First-principles data

zircon-type HfSiO4, N_{O} defect | DD-RSH-CAM | d_min(N–Si), q = -1 1.65 Å | off-centre displacement of the N atom at charge -1 0.05 Å